Calculated properties

When an O atom (bonded to 1 In and 2 Ga; 3.78 Å from the defect) at interstitial H (charge -1; as a hydroxyl; nearest metals In at 2.5 Å, In at 2.7 Å, Zn at 2.7 Å, In at 2.7 Å and In at 2.9 Å) in low-density amorphous structure of InGaZnO4 at 5.53 grams per cubic centimetre is calculated with r2SCAN meta-GGA (remark: not checked against measurements; a learned potential made the glass; metals trap two of the electrons, and in HSE06 such forms are almost never as stable as charge +1; includes a lasting rearrangement of the glass; without the cell's charged background, about 0.2 eV higher per unit of positive charge; with the core hole its sign may differ), the initial-state contribution to the O 1s binding energy shift from the average over O atoms in the defect-free film is 0.14 eV and the O 1s binding energy shift in the initial-state approximation, relative to the same atom without the defect is -0.34 eV.